Computed values

Q: What does r²SCAN+rVV10 give for Ca3Sb2Te2S4 (R-3m, no. 166)?
A: The energy spacing of the two uppermost valence bands is 0.35 eV.

Q: What does r²SCAN+rVV10 give for TlAgSr2Br6 (R3)?
A: The energy spacing of the two uppermost valence bands is 0.24 eV.

Task: estimate the r²SCAN+rVV10 result for C7H10N2O (Pca2_1, no. 29).
Answer: energy spacing of the two uppermost valence bands 0.00 eV

Q: What does r2SCAN meta-GGA give for Li6NICl2 (C2/m, no. 12)?
A: The energy spacing of the two uppermost valence bands is 0.00 eV.

Q: What does r²SCAN+rVV10 give for Cs2Ce2Se5 (Cmce, no. 64)?
A: The energy spacing of the two uppermost valence bands is 0.00 eV.

Q: What does r²SCAN+rVV10 give for Ba2HgSb2 (Cmc2_1, no. 36)?
A: The energy spacing of the two uppermost valence bands is 0.03 eV.

Task: estimate the r2SCAN meta-GGA result for CdSe2O5 (C2/c, no. 15).
Answer: energy spacing of the two uppermost valence bands 0.01 eV

Task: estimate the r²SCAN+rVV10 result for C12H10I3N2Sb (P-1).
Answer: energy spacing of the two uppermost valence bands 0.21 eV

Q: What does r²SCAN+rVV10 give for CsScCl2F2 (P4/mmm)?
A: The energy spacing of the two uppermost valence bands is 0.00 eV.

Q: What does r²SCAN+rVV10 give for C12H12Cl3N2Sb (P-1)?
A: The energy spacing of the two uppermost valence bands is 0.18 eV.

Task: estimate the r²SCAN+rVV10 result for CsKAs2P (Fmmm, no. 69).
Answer: energy spacing of the two uppermost valence bands 0.62 eV

Q: What does r²SCAN+rVV10 give for BaSnTe3 (C2/m, no. 12)?
A: The energy spacing of the two uppermost valence bands is 0.14 eV.